Simulation summary

trigonal Te in P3121, H on Te's site | r²SCAN+rVV10 | distance from the H atom to its nearest neighbour, Te (charge +1): 1.73 Å | displacement of the H atom from the lattice site (charge +1): 1.24 Å | distance from the H atom to its nearest neighbour, Te (charge -1): 1.70 Å | displacement of the H atom from the lattice site (charge -1): 1.21 Å